First-principles data

[DFT (r2SCAN)] AlHfO₂(BO₃) (C2/c): E_f = -3.22 eV per atom
[r2SCAN+U] CrTiO₄ (I4₁md): mean atomic volume = 10.0 Å^3/atom